{"compound": "intermediate of the Y(OH)F(H2O)-OY(OH)2(H2O) + HF reaction (Y2O3 cluster model, Y–O cleavage, in water)", "system": "3 further explicit waters, etchant at 1 mol/L, a path on which the metal first binds the new group; at this point: with the bond whole and a new group other than water on the metal", "method": "B3LYP-D4/C-PCM", "Y–O distance to the leaving group [Å]": 2.301}